First-principles data

Compound & Symmetry & Functional & Bulk over shear modulus & Longitudinal sound speed [km/s] & Transverse sound speed [km/s] & Mean sound speed [km/s] & Debye temperature [K] & Minimum lattice thermal conductivity [W/(m K)] \\
\hline
matlockite-type BaBrF & P4/nmm & r2SCAN+rVV10 & 2.18 & 3.72 & 1.98 & 2.22 & 226 & 0.50 \\
melilite-type MnSr₂Ge₂O₇ & - & r2SCAN+U & 2.65 & 5.23 & 2.62 & 2.94 & 353 & 0.95 \\